CaPt3Ga4 [P4/mmm] | PET-OMAD-S (machine-learned potential) | C44 24.51 GPa | Hill-averaged Poisson ratio 0.425 | v_L (polycrystal) 3.550 km s⁻¹ | aggregate shear-wave velocity V_S 1.280 km s⁻¹ | Debye temperature from elastic wave velocities 164.5 K
Ta₂GaC [No. 160] | MACE-MPA-0 (machine-learned potential) | C44 115.4 GPa | Hill-averaged Poisson ratio 0.271 | v_L (polycrystal) 5.125 km s⁻¹ | aggregate shear-wave velocity V_S 2.874 km s⁻¹ | Debye temperature from elastic wave velocities 391.4 K